DFT results

Y3Cu2Ga in Cmcm | r²SCAN | crystal density: 5.75 g/cm3 | energy above the convex hull of competing phases: 39 meV atom⁻¹ | E_coh per atom: 4.21 eV atom⁻¹ | total DOS at the Fermi energy: 0.75 per eV per atom
Li7NbO6 in R3 | r2SCANh | ε(0): 13.4
Pb3Ti2O7 in I4/mmm | r²SCAN | net magnetic moment μ: 0.00 μB per atom
TmMn2O5 in Pbam | r²SCAN (remark: 4f levels left out) | calculated E_gap: 1.38 eV
ordered Mg0.25Hg0.5Cd0.25Se in I-42m | HSE | calculated E_gap: 1.09 eV
Cs2PtC2 in P-3m1 | r²SCAN | E_f: -0.16 eV atom⁻¹
alpha-SrTa2O6 | HSE | calculated smallest valence-to-conduction band separation at the same k-point: 4.82 eV | calculated energy gap including spin-orbit interaction: 4.81 eV | crystal density: 7.63 g/cm3 | energy above the convex hull of competing phases: -28 meV atom⁻¹; vs experiment: band gap = 4.4 eV (orthorhombic)
LaLuO3 in Pnma | HSE | ε(0): 32.2; vs experiment: static permittivity = 22 (perovskite, single crystal)
Mg2Cd3SeS4 in I-4m2 | HSE | calculated E_gap: 2.68 eV
GeSb3Se6 in R3 | r2SCAN+rVV10 | crystal density: 5.04 g/cm3 | energy above the convex hull of competing phases: 117 meV atom⁻¹ | E_coh per atom: 3.03 eV atom⁻¹ | total DOS at the Fermi energy: 0.30 per eV per atom
Cu3PSe3S in Cm | ensemble Monte Carlo (on r2SCAN's valleys corrected by HSE06) | electron drift velocity vd at E = 20 kV/cm: 0.565 10⁷ cm/s
Er2InH2 in I4/mmm | HSE (remark: 4f moments left out) | net magnetic moment μ: 0.00 μB per atom